Computed values

Crystal & Symmetry & Case & lab value & Functional & Remark & Result \\
\hline
BaGa₂GeSe₆ & P1, triclinic & - & BaGa2GeSe6 (trigonal, R3): band gap 2.22 eV & evGW0 & - & calculated band-gap energy 3.36 eV \\
La-Ir-Ga compound La₂Ir₂Ga & Cmce, orthorhombic & - & - & r²SCAN & - & total magnetic moment per atom 0.00 μB per atom \\
HfPtZn2 & Cmcm & (041) surface & - & r²SCAN & - & surface formation energy 1.54 J m-2 \\
barium calcium silicide BaCaSi & Pnma, orthorhombic & - & - & r²SCAN & - & total magnetic moment per atom 0.00 μB per atom \\
ordered Hf₀.₅Zr₀.₅CuGa & Pmc2₁, orthorhombic & - & - & r²SCAN & - & modulus of elasticity in shear 72 GPa; tensile modulus 185 GPa \\
K2MgMoO2(PO4)2 & P1 & - & - & HSE06 & - & calculated smallest valence-to-conduction band separation at the same k-point 3.81 eV \\
CdAl₄As₄Se & R3m, rhombohedral & - & - & the study of doping limits (r2SCAN+rVV10, against HSE06's band edges) & - & n-type dopability limit below the conduction-band minimum (CBM) 0.492 eV; p-type pinning level E_pin − E_VBM 0.51 eV \\
cesium samarium sulfide CsSmS₂ & R3̄m, rhombohedral & - & - & r2SCAN+rVV10 & 4f moments left out & total magnetic moment per atom 0.00 μB per atom \\
MgSb₂O₆ & P3̄1m, trigonal & - & - & r²SCAN & - & K0 129 GPa \\
DyHCl2 & P63/mmc & - & - & rev-vdW-DF2 & 4f moments left out & total magnetic moment per atom 0.00 μB per atom \\
NdCu9Sn4 & I4/mcm & - & - & r²SCAN & - & K0 115 GPa \\
radium manganese arsenide RaMn₂As₂ & I4/mmm, tetragonal & - & - & r²SCAN & - & modulus of elasticity in shear 31 GPa; tensile modulus 77 GPa \\